## rubidium sodium tantalum selenide (Rb2NaTaSe4) (space group Fddd)
r2SCAN+rVV10 results
theoretical min. direct gap (incl. SOC): 2.32 eV